Simulation summary

ZnRh2SiS6 (P42/nmc, no. 137) was studied in r2SCAN+rVV10, where its formation energy per atom equals -0.65 eV per atom. Ru2VO7 (Cc, no. 9) was studied in r2SCAN+rVV10, where its volume equals 10.3 Å³ per atom. ZrTiMn2Ge2 (P-62m, no. 189) was studied in r²SCAN, where its incompressibility equals 113 GPa. Within r2SCAN+U, CaMnAl2O6 (P21/c, no. 14) is found to have an energy relative to competing phases of 10 meV per atom.